Calculated properties

| Crystal | System | Functional | Remark | net Ir gain per ALD cycle at a substrate temperature of 400 °C [atoms/nm²] |
|---|---|---|---|---|
| thermal ALD of Ir on Ir(100) from Ir(hfac)(CO)2, then NH3 | doses: 10 Pa for 2 s then 100 Pa for 10 s, with 5 s purges, hfac: hexafluoroacetylacetonate | a mean-field microkinetic model on rev-vdW-DF2 (worse than guessing on published processes) | this model missed its lab check; the model has no sink for the precursor's carbon, so any that stays limits growth; self-limited growth | 0.99 |